DFT results

Ba2CuScO4 [P4/mmm] by DFT (r2SCAN) -> ΔEf -2.80 eV per atom